Simulation summary

r2SCAN+rVV10 predicts that the reaction SiH2Cl2(g) → SiHCl2* + H* (dissociative adsorption) at two neighbouring rebonded atoms at a step's foot (bare Si and bare Si) on clean stepped Si(001)-2×1 with rebonded SB steps (cell cross-section 4.73 nm² parallel to the surface) (remark: this method missed its lab check on barriers; a structure isn't fully relaxed; the steps were kept buckled, though a level form with spins is lower in some methods) has a reverse barrier of 2.14 eV.